Formula & Space group & Case & Theory & Calculated band-gap energy [eV] \\
\hline
tetragonal AgInAt$_4$ & No. 82 & +0.8% biaxial strain parallel to (001) & HSE06 & 2.18 \\
orthorhombic Pd$_3$Pt$_3$Cu$_2$ intermetallic & No. 71 & - & HISS & 0.00 \\